First-principles data

PBE+D3(BJ) predicts that a sheet of In4Te3S has a mixing enthalpy ΔH_mix with respect to InS and InTe in the same 2D structure of 7.673 meV/atom.